| Crystal | System | Method | Remark | Infrared intensity (per cell, summed over both in-plane directions) [km/mol] |
|---|---|---|---|---|
| α-cristobalite SiO2(101) slab bearing 4.9 single silanols (≡Si-OH) per square nanometer of surface | band of the C-C stretch of CH bonded to two C and Hf (the lower in wavenumber of 2 such; one mode per cell) at the reacting site after the step O-Hf(C5H5)(NMe2)2* → O-HfH(C5H5)(NMe2)* + MeN=CH2 (earlier: HfCp(NMe2)3 binds at O-H and loses NMe2 as HNMe2), simulation cell of 1.6 nm² | PBEsol | not checked against measurements; the product may have lower forms; rough, from few k-points | 0.1 |